DFT results

formula & symmetry & system & functional & remark & result \\
\hline
O12 Y4 Zr3(1 2 -3) surface & P1, #1 & outermost layer O12 Y4 Zr3, subsurface O12 Y4 Zr3, from the bulk band edges & HSE06 & - & ionization energy 6.5 eV \\
Ir1 O9 P3(0 0 1) surface & P-1, #2 & outermost layer half a plane of Ir, subsurface O & r2SCAN & - & surface energy 1.2 J/m2 \\
Al5 Co6 Mn1(0 1 0) surface & Cmmm, #65 & outermost layer Co2Al2, subsurface MnCo2Al & r2SCAN & - & outer atoms move out from slab middle (Al) 0.00 Å; outer atoms move out from slab middle (Co) -0.01 Å \\
B2 Nb3 & P4/mbm, #127 & dilute Zr atom occupying a Nb lattice site (Zr(Nb)) & r2SCAN & with a chemical potential of -0.16 eV for the replaced atom & heat of solution from its element 0.28 eV \\
La2 O7 Zr2 & C2/m, #12 & O self-interstitial (O(i)) & r2SCAN with HSE06 band edges & further charges may be stable & transition level above valence band (0/-2) 2.69 eV; transition level below conduction band (0/-2) 2.95 eV \\
chalcopyrite BeSnP2 & - & neutral Be monovacancy (V(Be)), Be-rich & r2SCAN & - & unrelaxed formation energy 3.71 eV; change of net moment 0.0 μB \\
Cu2AlBSe4 & I-4 & B on Al's site & DD-RSH-CAM & - & transition level above valence band (0/-2) 3.04 eV; transition level below conduction band (0/-2) 0.05 eV \\
Ge1 S3 Y4(0 0 1) surface & I4/mmm, #139 & outermost layer Y2S2, subsurface Y2GeS & r2SCAN & - & work function 2.2 eV \\
cubic Laves phase ScIr2 & - & - & r2SCAN & - & nearest neighbours (Ir–Ir) 2.60 Å; nearest neighbours (Sc–Ir) 3.05 Å \\
B10 O21 Pb6 & P-1, #2 & B self-interstitial (B(i)) & r2SCAN with HSE06 band edges & further charges may be stable & transition level below conduction band (+3/+1) 1.79 eV; transition level below conduction band (+1/0) 1.12 eV \\
Cd0.875Ti0.125S & P63mc, #186 & randomly mixed alloy & r2SCAN+rVV10 & - & energy of formation -0.8 eV/atom \\
C1 Ga1 Ta2(01-12) surface & R3m, #160 & outermost layer Ga, subsurface Ta and, on the other side, outermost layer Ta, subsurface C, Ta and Ga & r2SCAN & - & mean surface energy 2.16 J/m²; mean tensile surface stress averaged over directions 1.3 N/m \\